DFT results

DFT-r2SCAN predicts that Li2SiO3 [#36] (remark: signs depend on the cell's orientation) has a piezo coefficient d15 of -1.8 pC/N, a piezo coefficient d24 of -2.1 pC/N, a piezo coefficient d31 of -3.4 pC/N, a piezo coefficient d32 of -4.3 pC/N and a piezo coefficient d33 of 10.1 pC/N.

DFT-r2SCAN gives La4FeOS6 [Cm] a heat of formation of -2.37 eV/atom.

r²SCAN+rVV10 predicts that RbFeSe2 [#15] has a u_rms(Rb) along a at 298 K of 0.159 Å, a Rb rms displacement from equilibrium along b, ⟨u_b²⟩^(1/2), at 298 K of 0.159 Å, an rms vibrational amplitude of rubidium in the c direction at 298 K of 0.155 Å, a u_rms(Fe) along a at 298 K of 0.125 Å, a Fe rms displacement from equilibrium along b, ⟨u_b²⟩^(1/2), at 298 K of 0.133 Å and an rms vibrational amplitude of iron in the c direction at 298 K of 0.104 Å.

r²SCAN+rVV10 predicts that Bi2OF4 [C2/c] has a u_rms(Bi) along a at 298 K of 0.087 Å, a Bi rms displacement from equilibrium along b, ⟨u_b²⟩^(1/2), at 298 K of 0.091 Å, an rms vibrational amplitude of bismuth in the c direction at 298 K of 0.091 Å, a u_rms(O) along a at 298 K of 0.092 Å, an O rms displacement from equilibrium along b, ⟨u_b²⟩^(1/2), at 298 K of 0.093 Å and an rms vibrational amplitude of oxygen in the c direction at 298 K of 0.086 Å.